{"formula": "(101) surface of α-cristobalite SiO2 with 4.9 Q³ silanols/nm²", "case": "band of the Zr-O stretch of OH bonded to Hf and Zr (mixed with the Hf-O stretch of O bonded to Hf and Zr; one mode per cell) at the reacting site after the step Zr-O-H* + Hf(NMe2)4 → Zr-O-Hf(NMe2)3* + HNMe2 (earlier: ZrCl4 binds at O-H and loses Cl as HCl, then H2O replaces the grafted group's Cl with OH, releasing HCl (three times)), 1.6 nm² cell", "xc": "r²SCAN+rVV10", "remark": "not checked against measurements; the product may have lower forms; less sure, as it couples to atoms that were held", "IR band intensity per simulation cell (electric field along the surface normal) [km/mol]": 59}
{"formula": "amorphous InGaZnO4 with a surface OH density of 6.9 nm⁻²", "case": "band of the Si-O stretch of O bonded to Ga and Si (one mode per cell) at the reacting site after the step O-SiH2(NHtBu)* + H2O → O-SiH2(OH)* + tBuNH2 (earlier: SiH2(NHtBu)2 binds at O-H and loses NHtBu as tBuNH2), 1.2 nm² cell", "xc": "r²SCAN+rVV10", "remark": "not checked against measurements; one small patch, and a learned potential made the glass; the product may have lower forms", "IR band intensity per simulation cell (electric field along the surface normal) [km/mol]": 0.6}